Computed values

Crystal & Space group & System & Theory & Remark & Result \\
\hline
ordered ZnS$_{0.6}$Se$_{0.4}$ & C2, #5 & - & DFT (PBE) & - & theoretical band gap 1.8 eV \\
zirconium monochloride (ZrCl) & R-3m, #166 & - & DFT-LDA & doubtful & DOS within ~0.2 eV of E$_{F}$ 0.253 states/eV per atom \\
BiSbSTe$_{2}$ & R3m, #160 & - & PBE+D3(BJ) & without LO-TO splitting & highest optical phonon frequency at Γ 196 cm-1 \\
ordered Sn$_{0.5}$Si$_{0.5}$O$_{2}$ & Cmmm, #65 & (010) surface, 9.8 Å slab & DFT (PBE) & - & theoretical band gap 1.3 eV \\
shandite-type Rh$_{3}$Pb$_{2}$Se$_{2}$ & - & neutral selenium vacancy defect, 28-atom supercell, referenced to the pure elements & DFT (PBEsol) & - & formation energy E$_{f}$ 2.5 eV \\
PdTa2S2Se4 & C2/m & sheet, 2 layers & PBE+D3(BJ) & - & average distance from each atom to its closest neighbor 2.465 Å; vertical height h between the lowest and highest atoms 10.03 Å; average layer-to-layer distance 6.033 Å \\
ordered Mg$_{0.5}$Cd$_{0.5}$Se & R3m, #160 & (11-20) surface, 4.3 Å slab & PBE+D3(BJ) & doubtful: it includes the strain energy of another functional's geometry & E$_{surf}$ 0.5 J/m² \\
ZrTiC2 & R-3m & (11-20) surface, 8.0 Å film & DFT (PBEsol) & - & average distance from each atom to its closest neighbor 2.141 Å; film thickness measured between the outermost atomic centers 6.298 Å; shortest nearest-neighbor distance 2.039 Å \\
Al$_{2}$NP & P3m1, #156 & neutral phosphorus-on-aluminum antisite defect (3-fold site), 36-atom supercell, referenced to the pure elements & DFT-LDA & doubtful: it includes the strain energy of another functional's geometry & formation energy E$_{f}$ 3.0 eV \\
K$_{2}$NiO$_{2}$ & I4/mmm, #139 & potassium-site barium, -1% biaxial strain in the (001) plane, 1/10 doping & DFT (PBEsol) & - & unit-cell edge length a 3.879 Å; unit-cell edge length c 12.68 Å; relative variation of the volume per atom -0.071 % \\
Sr2ZrTiO6 & I4/m & - & DFT (PBEsol) & doubtful: it includes the strain energy of another functional's geometry & E$_{form}$ -3.3 eV atom⁻¹ \\
2H-tungsten diselenide & - & neutral tungsten vacancy defect, 24-atom supercell & DFT-LDA & doubtful: the moment doesn't fit the electron count, so bands are partly filled on this k-mesh & total spin magnetic moment of the cell 0.569 μB; largest on-site spin moment 0.048 μB \\
CdZnSnO$_{4}$ & Pmc2$_{1}$, #26 & oxygen-site nitrogen (site 1 of 4), N doping level: 6.25% & DFT (PBE) & doubtful & largest on-site spin moment 0.603 μB \\
ordered WGe$_{0.5}$Si$_{1.5}$ & Amm2, #38 & - & PET-MAD-S 1.6 (machine-learned potential) & - & volume per atom 14 Å³ per atom \\
ZrCuSi2 & P4/nmm & neutral Zr-on-Cu antisite, 32-atom cell & DFT (PBEsol) & - & mean outward displacement of first-shell atoms from the defect site 0.128 Å; maximum change in position of a host atom 0.234 Å \\
In$_{2}$Ga$_{3}$AsN$_{4}$ & P1, #1 & - & DFT (PBE) & - & theoretical band gap 0.3 eV \\